compound	symmetry	functional	remark	result
Ca₂AlTiSi₂O₉F	P1, #1	r²SCAN	-	elastic modulus c44 82.9 GPa; elastic modulus c55 67.3 GPa; elastic modulus c66 95.2 GPa; elastic modulus c14 -1.3 GPa; elastic modulus c15 37.7 GPa; elastic modulus c16 -37.3 GPa
Ba2Pd2Bi	Immm	r²SCAN+rVV10	-	elastic modulus c44 15.8 GPa; elastic modulus c55 23.0 GPa; elastic modulus c66 22.2 GPa
intermetallic Zn₅Ga₃	Cmmm, #65	r²SCAN	elastically unstable	elastic modulus c44 -2.1 GPa; elastic modulus c55 -5.2 GPa; elastic modulus c66 -3.7 GPa
intermetallic Pt₂CuAu	C2/m, #12	r²SCAN	-	elastic modulus c11 283 GPa; elastic modulus c12 162 GPa; elastic modulus c13 173 GPa; elastic modulus c22 342 GPa; elastic modulus c23 161 GPa; elastic modulus c33 311 GPa